DFT results

ordered Hg₀.₂₅Zn₀.₇₅S₀.₂₅Se₀.₇₅ in P1, neutral sulfur-on-selenium antisite (S_Se) (next to 1 Hg and 3 Zn), vs. pure elements, 32 atoms/cell | r2SCAN+SOC (remark: doubtful: it includes the strain energy of another functional's geometry) | ΔE_f: -0.1 eV
gold indium gallium antimonide (Au₃InGaSb) in P2₁/m, (001)-oriented surface, 8.1 Å thin film | HSEsol (remark: doubtful: it includes the strain energy of another functional's geometry) | surface energy σ: 0.7 J/m^2
FePd₄ intermetallic in I4/m | r²SCAN | density of states within about 0.4 eV of the Fermi energy: 0.844 states/eV per atom | spin polarization near the Fermi level: -50.24 % | VRH shear modulus G: 54.13 GPa | modulus of elasticity (Hill average): 147.9 GPa | C11: 240.9 GPa | C12: 143.7 GPa
delafossite LaCuO₂ in R-3m, vanadium incorporated on the copper sublattice, substitution level 1/8 | GGA-PBEsol (remark: doubtful: differences from other cells or methods may come from unequal k-meshes, smearings or other settings) | largest on-site spin moment: 1.369 Bohr magnetons
MgHgSn2P4 in I-4, Pb substituting for Sn (site 2 of 2), 1 in 8 | optB88-vdW | theoretical largest gap near E_F: 0.371 eV | theoretical ε(lowest unoccupied) − ε(highest occupied): 0.371 eV
BaTa2As2O11 in R-3m, Nb substituting for Ta, 12.5% Nb | HSEsol | theoretical largest gap near E_F: 4.296 eV | theoretical ε(lowest unoccupied) − ε(highest occupied): 4.296 eV
In₂AlAs₂Sb in Cm, (010)-oriented surface, 6.5 Å thin film | HSE12 | VBM depth below vacuum: 5.4 eV
ordered TiPtGe₀.₅Si₀.₅ in R3m | rSCAN (remark: doubtful: it includes the strain energy of another functional's geometry) | E_form: -1.0 eV atom⁻¹
Mn₂FeCo intermetallic in I-4m2, (100)-oriented surface, 5.2 Å thin film | SevenNet-0 (machine-learned potential) | surface energy σ: 2.0 J/m^2
Ca₃Pd₂Au₇ intermetallic in C2/m, (100)-oriented surface, 4.5 Å thin film | r²SCAN (remark: doubtful) | density of states within about 0.2 eV of the Fermi energy: 0.419 states/eV per atom
sodium palladium hydride (Na₂PdH₆) in Fm-3m, (111)-oriented surface, 4.2 Å thin film | r²SCAN | CBM depth below vacuum: 1.9 eV
U3WN8 in Pm-3m | TM | volume per atom: 11 A^3/atom
NiAs-type magnesium selenide | HSE | lattice constant a: 3.843 Å | unit-cell parameter c: 6.407 Å | ρ_calc: 4.186 g/cm³ | mean nearest-neighbour distance: 2.736 Å | shortest interatomic contact: 2.736 Å [observed: MgSe (rock salt, Fm-3m): density 4.2 g/cm³]
spinel magnesium indium selenide, neutral magnesium self-interstitial (Mgᵢ), calculated in a cell of 28 atoms | TASK | theoretical largest gap near E_F: 1.256 eV | theoretical ε(lowest unoccupied) − ε(highest occupied): 0.000 eV
Th₄PNAs₂O₂ in Pm | HSE (remark: doubtful) | hole eff. mass (directional harmonic avg.): 0.751 mₑ
Pt9CuIn2 in P4/mmm, neutral C interstitial, 24-atom cell, from the pure elements | r2SCAN+SOC (remark: doubtful: it includes the strain energy of another functional's geometry) | ΔE_f: 1.5 eV
cesium sodium fluoride (CsNa₂F₃) in Immm, (010)-oriented surface, 4.6 Å thin film | SevenNet-l3i5 (machine-learned potential) | surface energy σ: 0.3 J/m^2
PtAu₃ intermetallic in Pmmm, neutral missing gold atom (v_Au) (next to 10 Au and 2 Pt), calculated in a cell of 32 atoms | GGA-PBEsol | density of states within about 0.4 eV of the Fermi energy: 0.466 states/eV per atom
HfTi₃CN₂ in P1 | PET-OMAD-S (machine-learned potential) | bulk modulus B_0: 198 GPa
Ti5Co in P63/mmc | BEEF-vdW | density of states within about 0.4 eV of the Fermi energy: 1.239 states/eV per atom
cadmium diarsenide (CdAs₂) in P2₁/c, (010)-oriented surface, 8.0 Å thin film | HSE | theoretical direct gap E_g,dir: 0.847 eV
two-layer pseudowollastonite (calcium metasilicate), chromium incorporated on the silicon sublattice (Cr_Si) (site 2 of 2), substitution level 1/6 | r²SCAN | M_tot per cell: 2 Bohr magnetons
CdHg6ZnSe8 in P-42m, neutral Se-on-Hg antisite (site 3 of 3), 32-atom cell, from the pure elements | HSE (remark: doubtful: it includes the strain energy of another functional's geometry) | ΔE_f: 2.2 eV
ScRu₂Ga₂ intermetallic in P4/mbm, (100)-oriented surface, 3.5 Å thin film | r2SCAN+SOC | work function Φ: 4.3 eV